DFT results

Task: estimate the PBEsol (partly with r2SCAN force constants) + T-matrix and Boltzmann transport result for O-site H (H$_{O}$) in monoclinic ZrO$_2$ (threefold O site, charge +1, no free-carrier scattering, 1e20 defects/cm³, 300 K, relaxation-time approximation) (remark: the same calculation in r2SCAN missed its lab check on dopants that give free carriers; the defect's scattering is probably a little low; the host's anharmonic force constants fit less well than usual).
Answer: phonon frequency at 50% thermal conductivity accumulation 2.8 THz and phonon mean free path at 50% cumulative thermal conductivity 27 nm

Task: estimate the RPBE on rescaled rev-vdW-DF2 geometries result for a layer of atomic F on the Al/Sc-terminated Al3Sc(111) surface (10.3 F atoms/nm²) (remark: the same calculation in rev-vdW-DF2 missed its lab check on pure metals; metastable, as a structure with a displaced host atom lies lower).
Answer: mean adsorption energy per F atom (F taken from gaseous HF minus ½ H2, negative if exothermic) -1.45 eV

Q: What does r2SCAN+rVV10 give for AlMe3 adsorbed on bare amorphous Al2O3 (coverage 0.90 per nm², intact) (remark: one small patch, and a learned potential made the glass; at best metastable, as a reacted form is lower in r2SCAN+rVV10)?
A: The shortest bond from adsorbate C to surface Al is 2.05 Å, the shortest bond from adsorbate Al to surface O is 1.80 Å and the maximum change in Al–C bond length upon adsorption is 0.311 Å.

Task: estimate the HISS result for a single N-for-O substitution in an amorphous oxide with cation composition In:Ga:Zn = 1:3:2 (at an O site originally bonded to Ga at 1.86 Å, Ga at 1.89 Å, In at 2.19 Å) (remark: a learned potential made the glass; not checked against measurements, and a related check on crystals missed; one site in one model; includes a lasting rearrangement of the glass).
Answer: (+/−) level's depth below the conduction band minimum 1.69 eV and (+/−) level relative to the valence band maximum 2.08 eV